Computed values

Q: What does DFT (r2SCAN) give for the coherent twin boundary on (111) in GaSb (F-43m) (a rotation twin) (remark: not checked against measurements)?
A: The fault energy is 22.8 mJ/m² and the fault energy before relaxation is 23.7 mJ/m².